First-principles data

Task: estimate the DFT-PBEsol result for ZrNbCSi (P-3m1).
Answer: elastic stiffness c33 310.5 GPa, elastic stiffness c44 161.0 GPa, ν (Hill average) 0.255, longitudinal sound velocity vl (polycrystalline) 7.271 km s⁻¹, isotropic aggregate VS 4.173 km s⁻¹ and Debye temperature derived from elastic moduli 563.6 K

Q: What does DFT-PBEsol give for the Mg-Au-Ag compound Mg3Au2Ag3 (P-62m)?
A: The elastic stiffness c33 is 89.84 GPa, the elastic stiffness c44 is 38.93 GPa, the ν (Hill average) is 0.330, the longitudinal sound velocity vl (polycrystalline) is 3.728 km s⁻¹, the isotropic aggregate VS is 1.877 km s⁻¹ and the Debye temperature derived from elastic moduli is 240.4 K.

Task: estimate the DFT (r2SCAN) result for the cesium lanthanum sulfide CsLaS2 (P6_3/mmc).
Answer: elastic stiffness c33 66.51 GPa, elastic stiffness c44 19.02 GPa, ν (Hill average) 0.270, longitudinal sound velocity vl (polycrystalline) 3.977 km s⁻¹, isotropic aggregate VS 2.232 km s⁻¹ and Debye temperature derived from elastic moduli 231.0 K

Task: estimate the DFT-PBEsol result for the La-Y-Au-Hg compound La5YAu4Hg2 (I4mm).
Answer: elastic stiffness c33 89.24 GPa, elastic stiffness c44 21.32 GPa, ν (Hill average) 0.375, longitudinal sound velocity vl (polycrystalline) 3.030 km s⁻¹, isotropic aggregate VS 1.354 km s⁻¹ and Debye temperature derived from elastic moduli 153.6 K

Task: estimate the DFT-PBEsol result for the Ag-Cu-Al compound Ag2CuAl3 (P3m1).
Answer: elastic stiffness c33 223.9 GPa, elastic stiffness c44 41.73 GPa, direction-averaged ωp 6.792 eV, intraband plasma energy for polarisation parallel to the basal plane 7.041 eV, intraband plasma energy for polarisation parallel to the c axis 6.264 eV and orientationally averaged ρλ figure of merit 10.82 10⁻¹⁶ Ω m²

Q: What does DFT (r2SCAN) give for the W-Pt compound WPt5 (P-62m)?
A: The elastic stiffness c33 is 450.4 GPa, the elastic stiffness c44 is 41.27 GPa, the ν (Hill average) is 0.386, the longitudinal sound velocity vl (polycrystalline) is 4.313 km s⁻¹, the isotropic aggregate VS is 1.857 km s⁻¹ and the Debye temperature derived from elastic moduli is 251.9 K.

Q: What does DFT-PBEsol give for TaSiC2 (P6_3mc)?
A: The elastic stiffness c33 is 412.5 GPa, the elastic stiffness c44 is 55.43 GPa, the ν (Hill average) is 0.300, the longitudinal sound velocity vl (polycrystalline) is 6.520 km s⁻¹, the isotropic aggregate VS is 3.484 km s⁻¹ and the Debye temperature derived from elastic moduli is 504.0 K.

Task: estimate the N12 result for the barium manganese gallium germanide BaMnGa2Ge (P4/mmm).
Answer: elastic stiffness c33 239.7 GPa, elastic stiffness c44 44.89 GPa, ν (Hill average) 0.202, longitudinal sound velocity vl (polycrystalline) 5.032 km s⁻¹, isotropic aggregate VS 3.075 km s⁻¹ and Debye temperature derived from elastic moduli 372.3 K

Q: What does DFT-PBEsol give for the potassium lanthanum zirconium oxide KLaZr2O6 (P4/mmm)?
A: The elastic stiffness c33 is 347.8 GPa, the elastic stiffness c44 is 68.32 GPa, the ν (Hill average) is 0.280, the longitudinal sound velocity vl (polycrystalline) is 7.198 km s⁻¹, the isotropic aggregate VS is 3.982 km s⁻¹ and the Debye temperature derived from elastic moduli is 549.4 K.

Q: What does DFT-PBEsol give for the zirconium niobium arsenide ZrNbAs2 (P-6m2)?
A: The elastic stiffness c33 is 216.4 GPa, the elastic stiffness c44 is 128.5 GPa, the ν (Hill average) is 0.296, the longitudinal sound velocity vl (polycrystalline) is 5.636 km s⁻¹, the isotropic aggregate VS is 3.034 km s⁻¹ and the Debye temperature derived from elastic moduli is 379.6 K.

Q: What does DFT-PBEsol give for Ga2Al2N3P (P3m1)?
A: The elastic stiffness c33 is 282.9 GPa, the elastic stiffness c44 is 68.38 GPa, the ν (Hill average) is 0.279, the empirically predicted hardness HV is 11.65 GPa, the longitudinal sound velocity vl (polycrystalline) is 7.622 km s⁻¹ and the isotropic aggregate VS is 4.219 km s⁻¹.

Q: What does HSE03 give for NiCo2Sn2 (P3m1)?
A: The elastic stiffness c33 is 308.3 GPa, the elastic stiffness c44 is 60.14 GPa, the ν (Hill average) is 0.297, the longitudinal sound velocity vl (polycrystalline) is 5.205 km s⁻¹, the isotropic aggregate VS is 2.797 km s⁻¹ and the Debye temperature derived from elastic moduli is 376.9 K.

Q: What does DFT-PBEsol give for the lead germanide PbGe3 (R-3m)?
A: The elastic stiffness c33 is 95.85 GPa, the elastic stiffness c44 is 23.33 GPa, the ν (Hill average) is 0.283, the longitudinal sound velocity vl (polycrystalline) is 3.621 km s⁻¹, the isotropic aggregate VS is 1.993 km s⁻¹ and the Debye temperature derived from elastic moduli is 220.2 K.

Task: estimate the DFT-PBEsol result for ordered Hg0.2Cd0.6Zn0.2Te (R3m).
Answer: elastic stiffness c33 73.24 GPa, elastic stiffness c44 13.37 GPa, ν (Hill average) 0.340, longitudinal sound velocity vl (polycrystalline) 3.174 km s⁻¹, isotropic aggregate VS 1.562 km s⁻¹ and Debye temperature derived from elastic moduli 162.9 K

Q: What does hybrid DFT (HSE06) give for In2Al2PSb3 (R3m)?
A: The elastic stiffness c33 is 111.2 GPa, the elastic stiffness c44 is 25.32 GPa, the ν (Hill average) is 0.277, the empirically predicted hardness HV is 4.265 GPa, the longitudinal sound velocity vl (polycrystalline) is 4.386 km s⁻¹ and the isotropic aggregate VS is 2.437 km s⁻¹.

Q: What does DFT-PBEsol give for the cadmium tungsten nitride CdWN2 (P6_3mc)?
A: The elastic stiffness c33 is 373.5 GPa, the elastic stiffness c44 is 42.74 GPa, the ν (Hill average) is 0.301, the longitudinal sound velocity vl (polycrystalline) is 5.342 km s⁻¹, the isotropic aggregate VS is 2.849 km s⁻¹ and the Debye temperature derived from elastic moduli is 415.6 K.

Q: What does HSE06+D3(BJ) give for ordered Hf0.25Ti0.75S0.75Se1.25 (P3m1)?
A: The elastic stiffness c33 is 63.93 GPa, the elastic stiffness c44 is 22.14 GPa and the ν (Hill average) is 0.195.

Q: What does DFT (r2SCAN) give for CdAlSbTe (R3m)?
A: The elastic stiffness c33 is 92.78 GPa, the elastic stiffness c44 is 19.58 GPa, the ν (Hill average) is 0.296, the longitudinal sound velocity vl (polycrystalline) is 3.925 km s⁻¹, the isotropic aggregate VS is 2.113 km s⁻¹ and the Debye temperature derived from elastic moduli is 221.1 K.

Q: What does DFT-PBEsol give for RbInAsH (P3m1)?
A: The elastic stiffness c33 is 29.23 GPa, the elastic stiffness c44 is 18.15 GPa, the ν (Hill average) is 0.240, the longitudinal sound velocity vl (polycrystalline) is 3.382 km s⁻¹, the isotropic aggregate VS is 1.977 km s⁻¹ and the Debye temperature derived from elastic moduli is 221.6 K.

Q: What does DFT-PBEsol give for the palladium nickel silicide PdNiSi4 (R-3m)?
A: The elastic stiffness c33 is 202.3 GPa, the elastic stiffness c44 is 25.99 GPa, the direction-averaged ωp is 5.531 eV, the intraband plasma energy for polarisation parallel to the basal plane is 5.622 eV, the intraband plasma energy for polarisation parallel to the c axis is 5.343 eV and the orientationally averaged ρλ figure of merit is 12.16 10⁻¹⁶ Ω m².

Task: estimate the DFT-PBEsol result for the barium aluminum germanide Ba2Al3Ge (P-6m2).
Answer: elastic stiffness c33 64.43 GPa, elastic stiffness c44 30.06 GPa, direction-averaged ωp 3.072 eV, intraband plasma energy for polarisation parallel to the basal plane 3.645 eV, intraband plasma energy for polarisation parallel to the c axis 1.318 eV and orientationally averaged ρλ figure of merit 22.58 10⁻¹⁶ Ω m²

Q: What does rVV10 give for Ni5PTe2 (I4/mmm)?
A: The elastic stiffness c33 is 56.94 GPa, the elastic stiffness c44 is 27.16 GPa and the ν (Hill average) is 0.301.

Task: estimate the DFT (LDA) result for KPdO6Br (P312).
Answer: elastic stiffness c33 62.73 GPa, elastic stiffness c44 19.98 GPa, ν (Hill average) 0.292, longitudinal sound velocity vl (polycrystalline) 5.122 km s⁻¹, isotropic aggregate VS 2.776 km s⁻¹ and Debye temperature derived from elastic moduli 385.3 K

Q: What does DFT (LDA) give for ordered Sn0.9Si0.1 (R3m)?
A: The elastic stiffness c33 is 99.23 GPa, the elastic stiffness c44 is 26.83 GPa, the ν (Hill average) is 0.249, the empirically predicted hardness HV is 4.422 GPa, the longitudinal sound velocity vl (polycrystalline) is 3.893 km s⁻¹ and the isotropic aggregate VS is 2.250 km s⁻¹.